Computed values

PBE0-D3(BJ) run on the gas-phase reaction AsMe2(OiPr) → AsMe2 + OiPr finished: As-L bond length in the reactant (L = leaving ligand, bound through O) = 1.805 Å, total WMBO to the leaving ligand = 0.80, inverse compliance constant of the breaking bond = 326 N/m, QTAIM charge of the leaving ligand in the reactant = -0.61 e, electronic dissociation energy with fragments kept at their geometries in the reactant = 307 kJ/mol
PBE0-D3(BJ) run on the gas-phase reaction As(OtBu)3 → As(OtBu)2 + OtBu finished: As-L bond length in the reactant (L = leaving ligand, bound through O) = 1.798 Å, total WMBO to the leaving ligand = 0.77, inverse compliance constant of the breaking bond = 299 N/m, QTAIM charge of the leaving ligand in the reactant = -0.61 e, electronic dissociation energy with fragments kept at their geometries in the reactant = 328 kJ/mol